Simulation summary

Formula, Symmetry, Functional, Relative energy E_rel (reference: Pmm2 structure) [meV/atom]
Ba2BiTaO6, C2/m, MACE-MPA-0 (machine-learned potential), -86.81